Crystal  Symmetry  Method  Highest zone-centre vibration of the computed cell [cm⁻¹]
Li3AgAuF5  Imm2  PET-MAD-S 1.6 (machine-learned potential)  520.8